{"compound": "amorphous InGaZnO4 cooled from the melt at 270 K/ps", "system": "O atom (bonded to 1 Ga and 2 Zn; 2.74 Å from the defect) at an O vacancy holding one H (charge +1; as H on metal; the missing O was bonded to 1 Ga and 3 Zn; nearest metals Ga at 1.8 Å, Zn at 2.1 Å, Zn at 2.3 Å, Zn at 2.8 Å and Zn at 2.9 Å)", "method": "HSE06 on r²SCAN geometries", "remark": "such values missed their lab check; a learned potential made the glass", "oxygen-17 quadrupolar coupling C_Q [MHz]": 4.75}